First-principles data

* Ta2NbS6 (Cm): optPBE-vdW volume per atom 20 Å^3/atom
* Li4ZnAs2 (R-3m): DFT-PBEsol volume per atom 19 Å^3/atom